RbLa2Ti2TaO10 (P4mm) by r²SCAN → r2SCAN E_g w/o SOC 2.63 eV
NbMn₂Pd₉ (P4/mmm, tetragonal) by r²SCAN → bulk elastic modulus 174 GPa
Ca2MgCu4Ga3 (P-4m2) by r²SCAN → Bader volume averaged over Ca sites 14.2 Å3, Bader volume averaged over Mg sites 7.1 Å3, Bader volume averaged over Cu sites 20.5 Å3, Bader volume averaged over Ga sites 21.0 Å3
Ta₆V₇ (R3̄m, rhombohedral) by r²SCAN → rigidity modulus 54.7 GPa, Young's modulus E 151 GPa, Poisson coefficient 0.38, mass density 11.8 g/cm3, bulk modulus under hydrostatic loading 208 GPa, universal anisotropy factor A_U 0.04
C₄H₁₆As₂N₂O₈ (P2₁/c, monoclinic) by r²SCAN → r2SCAN E_g w/o SOC 5.15 eV
Ba2NiPt (R3m) by r2SCAN+rVV10 → bare Drude plasma energy 2.41 eV, lowest unscreened intraband plasma energy over electric-field directions 2.33 eV, lowest plasmon energy 7.74 eV, solar absorptance of an opaque sample 54 %, T_vis of a 10 nm film 36 %, hyperbolic bandwidth 0.00 eV
Sc₄Ir₃Pd (P4/mmm, tetragonal) by r²SCAN → bare Drude plasma energy 4.78 eV, lowest unscreened intraband plasma energy over electric-field directions 4.13 eV, lowest plasmon energy 12.12 eV, negative of the ratio of the real to the imaginary part of the permittivity at 633 nm 0.63, solar absorptance of an opaque sample 39 %, T_vis of a 10 nm film 42 %
PbCdGeO₅ (C2/c, monoclinic) by r²SCAN → mean net atomic charge of Pb from Bader analysis 2.23 e, mean net atomic charge of Cd from Bader analysis 1.39 e, mean net atomic charge of Ge from Bader analysis 2.44 e, mean net atomic charge of O from Bader analysis -1.21 e
TaVO₅ (P4/n, tetragonal) by r²SCAN → bulk elastic modulus 53 GPa
Hf₄AlSi (I422, tetragonal) by r²SCAN → optical reflectivity R at 450 nm 48 %, optical reflectivity R at 550 nm 46 %, optical reflectivity R at 633 nm 47 %, optical reflectivity R at 650 nm 47 %
CaLa₃Co₂O₈ (Cm, monoclinic) by r2SCAN+U → Ca-site V_zz -2.60 ×10²¹ V/m², calcium electric field gradient (EFG) asymmetry parameter 0.34, Ca quadrupolar coupling constant C_Q (absolute value) 2.57 MHz, Ca NQR frequency ν_NQR (highest line) 0.544 MHz
Hf₆FeIn₂ (P6̄2m, hexagonal) by r²SCAN → fractional change in magnetic moment per fractional change in volume 3.08, bulk modulus under hydrostatic loading 113 GPa
Cr(BF₄)Cl (C2/m, monoclinic) by r2SCAN+U+rVV10 → B quadrupolar coupling constant C_Q (absolute value) 0.657 MHz, B NQR frequency ν_NQR (highest line) 0.371 MHz, Cl-site V_zz -9.31 ×10²¹ V/m², chlorine electric field gradient (EFG) asymmetry parameter 0.26, Cl quadrupolar coupling constant C_Q (absolute value) 18.4 MHz, Cl NQR frequency ν_NQR (highest line) 9.29 MHz
Cs₃YSc₂Te₆ (C2/m, monoclinic) by HSE → theoretical smallest direct gap 2.32 eV, theoretical SOC-corrected band gap 1.36 eV, theoretical minimum vertical band gap in the presence of SOC 2.00 eV
Mg₆AgIn (P6̄m2, hexagonal) by r²SCAN → real dielectric function ε_1(633 nm) -31, ε″(633 nm) 23
Ti₂CoNiPt₂Zn₂ (P4̄m2, tetragonal) by r²SCAN → magnetic moment per atom 0.00 μB per atom